Computed values

Q: What does HSE06 on r2SCAN geometries give for a Zn atom (bonded to 4 O; 3.70 Å from the defect) at an O vacancy holding two H (charge +2; as one H on metal and a hydroxyl; the missing O was bonded to 3 In and 1 Zn; nearest metals In at 2.1 Å, In at 2.1 Å, In at 2.6 Å, Zn at 2.7 Å and Ga at 3.2 Å) in a-InGaZnO4 (cooling rate 3 K/ps) (remark: such values missed their lab check; a learned potential made the glass)?
A: The QCC C_Q for Zn-67 is 18.7 MHz.